Simulation summary

Q: What does r2SCAN give for NiGa2S4 (space group I-4)?
A: The ρ_calc is 3.796 g/cm3, the average nearest-neighbor distance is 2.265 Å, the a-axis length is 5.293 Å, the unit-cell parameter c is 10.20 Å and the average Ni-site bond length (4 nearest neighbors) is 2.256 Å.

Task: estimate the HSE06 result for ZrTaIr2 (space group Pm).
Answer: ΔH_f -0.88 eV atom⁻¹

Task: estimate the DD-RSH-CAM result for monoclinic YGaI4 (space group C2/m).
Answer: calculated smallest valence-to-conduction band gap at the same k-point 2.398 eV

Task: estimate the MACE-MPA-0 (machine-learned potential) result for tetragonal Ta2TiVN4 (space group P4mm).
Answer: ΔH_f -1.21 eV atom⁻¹

Q: What does HSE06 give for rhombohedral ordered Hg0.4Zn0.6Se0.4Te0.6 (space group R3m)?
A: The calculated smallest valence-to-conduction band gap at the same k-point is 0.290 eV.

Q: What does MACE-MPA-0 (machine-learned potential) give for SrAgZn2In (space group Imm2) (remark: without LO-TO splitting)?
A: The highest optical phonon frequency at Γ is 147 cm-1.

Task: estimate the AM05 result for tetragonal TiIrRhGa (space group I-4m2).
Answer: ΔH_f -0.86 eV atom⁻¹

Q: What does BEEF-vdW give for tetragonal HfIr2B2 (space group I4/mmm)?
A: The ΔH_f is -0.64 eV atom⁻¹.

Q: What does PBEsol give for trigonal LiAgPbF6 (space group P312)?
A: The ΔH_f is -1.88 eV atom⁻¹.

Q: What does PBEsol give for rhombohedral ordered TiPdGe0.5Si0.5 (space group R3m)?
A: The calculated smallest valence-to-conduction band gap at the same k-point is 1.211 eV.

Q: What does TPSSh give for monoclinic ordered Zn0.25Cd0.25Hg0.5Se0.25S0.5Te0.25 (space group Pm)?
A: The calculated band-gap energy is 0.42 eV.

Task: estimate the r2SCAN+D3(BJ) result for rhombohedral Sn2ZrSe6 (space group R-3) ((0001) biaxial strain, ε = -2.4%) (remark: without LO-TO splitting).
Answer: highest optical phonon frequency at Γ 266 cm-1

Task: estimate the MACE-MPA-0 (machine-learned potential) result for tetragonal MgTiGa2 (space group P4/mmm).
Answer: bulk modulus 87 GPa

Q: What does r2SCAN give for tetragonal MgGa2Te4 (space group P-42m)?
A: The a-axis length is 5.991 Å, the unit-cell parameter c is 6.332 Å, the ρ_calc is 4.925 g/cm3 and the average nearest-neighbor distance is 2.674 Å.

Task: estimate the PBEsol result for cubic Au6BSn2 (space group Fm-3m).
Answer: lowest zone-centre optic mode frequency (negative when imaginary) 30.16 cm-1

Task: estimate the RS-DDH+SOC result for rhombohedral KCaI3 (space group R-3).
Answer: calculated band-gap energy 6.03 eV